Within LAK on r2SCAN geometries, a Zn atom (bonded to 4 O; to 5 O without the defect; 3.35 Å from the defect) at interstitial H (charge -1; as a hydroxyl; nearest metals Zn at 2.5 Å, Zn at 2.7 Å, In at 2.8 Å, Zn at 2.8 Å and In at 3.1 Å) in amorphous In-Zn oxide (In:Zn = 1:2) (remark: such values missed their lab check; a learned potential made the glass; it may ionize in a larger cell; metals trap two of the electrons, and in HSE06 such forms are almost never as stable as charge +1; includes a lasting rearrangement of the glass) is found to have an electric quadrupole interaction constant C_Q(⁶⁷Zn) of 25.3 MHz. A Zn atom (neighbours O at 1.93, 1.94 and 2.05 Å; H at 1.62 Å; nearest metal Ga at 3.11 Å; 1.62 Å from the defect) at an O vacancy holding one H (charge -1; as H on metal; the missing O was bonded to 2 Ga and 1 Zn; nearest metals Ga at 1.5 Å, Ga at 1.7 Å, Zn at 2.3 Å, Ga at 3.2 Å and Ga at 3.3 Å) in amorphous phase of In-Ga-Zn-O with 1:3:2 cation stoichiometry was studied in LAK on r2SCAN geometries (remark: such values missed their lab check; a learned potential made the glass; metals trap two of the electrons, and in HSE06 such forms are almost never as stable as charge +1), where its electric quadrupole interaction constant C_Q(⁶⁷Zn) equals 23.8 MHz and its ηQ equals 0.43. A Zn atom (neighbours O at 1.95, 1.98, 1.99 and 2.07 Å; nearest metal Zn at 2.81 Å; 2.43 Å from the defect) at interstitial H (charge +1; as a hydroxyl; nearest metals Zn at 2.4 Å, Zn at 2.4 Å, Zn at 2.6 Å, In at 2.6 Å and In at 2.9 Å) in In-Zn-O in the amorphous phase (In:Zn at. ratio 1:3) was studied in LAK on r2SCAN geometries (remark: such values missed their lab check; a learned potential made the glass; the sign means little, as η is near 1), where its electric quadrupole interaction constant C_Q(⁶⁷Zn) equals 24.5 MHz and its ηQ equals 0.87. Within r²SCAN, a Zn atom (bonded to 4 O at 1.91 to 2.12 Å) in amorphous phase of In-Ga-Zn-O with 2:1:1 cation stoichiometry (quenched, defect-free, sample ID 8) (remark: such values missed their lab check; a learned potential made the glass; the sign means little, as η is near 1) is found to have an electric quadrupole interaction constant C_Q(⁶⁷Zn) of -22.3 MHz and a ηQ of 0.94. Within HSE06 on r2SCAN geometries, a Zn atom (bonded to 4 O; 2.63 Å from the defect) at an O vacancy (charge 0; the missing O was bonded to 2 In and 1 Zn; nearest metals In at 2.0 Å, Zn at 2.3 Å, In at 2.6 Å, Zn at 2.6 Å and In at 3.0 Å) in amorphous phase of In-Ga-Zn-O with 2:1:3 cation stoichiometry (remark: such values missed their lab check; a learned potential made the glass; it may ionize in a larger cell) is found to have an electric quadrupole interaction constant C_Q(⁶⁷Zn) of 17.2 MHz. Within r²SCAN, a Zn atom (bonded to 5 O; 3.50 Å from the defect) at an O vacancy with one H 2.4 Å away (charge -1; as H on metal; the missing O was bonded to 4 Zn; the metals nearest to the vacant site are Zn at 1.6 Å, Zn at 1.6 Å, Zn at 1.8 Å, Zn at 2.3 Å and Zn at 3.2 Å) in Ga-Zn-O in the amorphous phase (Ga:Zn at. ratio 1:5) (remark: such values missed their lab check; a learned potential made the glass; the structure isn't a minimum in HSE06; it may ionize in a larger cell; metals trap two of the electrons, and in HSE06 such forms are almost never as stable as charge +1) is found to have an electric quadrupole interaction constant C_Q(⁶⁷Zn) of 6.7 MHz and a ηQ of 0.43. Within HSE06 on r2SCAN geometries, a Zn atom (bonded to 4 O; to 5 O without the defect; 2.38 Å from the defect) at an O vacancy with one H 3.5 Å away (charge -1; as H on metal; the missing O was bonded to 3 In and 1 Zn; the metals nearest to the vacant site are Zn at 1.5 Å, Zn at 1.7 Å, Zn at 1.8 Å, Zn at 2.4 Å and Zn at 3.2 Å) in amorphous InGaZnO4 (a-InGaZnO4) (remark: such values missed their lab check; a learned potential made the glass; metals trap two of the electrons, and in HSE06 such forms are almost never as stable as charge +1; includes a lasting rearrangement of the glass) is found to have an electric quadrupole interaction constant C_Q(⁶⁷Zn) of 27.2 MHz. A Zn atom (bonded to 4 O; 3.91 Å from the defect) at interstitial H (charge -1; as H on metal; nearest metals Zn at 1.6 Å, Zn at 1.7 Å, Zn at 2.0 Å, Zn at 2.7 Å and Zn at 3.4 Å) in Ga-Zn-O in the amorphous phase (Ga:Zn at. ratio 1:2) was studied in r²SCAN (remark: such values missed their lab check; a learned potential made the glass; usually not the lowest form at this charge), where its electric quadrupole interaction constant C_Q(⁶⁷Zn) equals -18.2 MHz and its ηQ equals 0.84.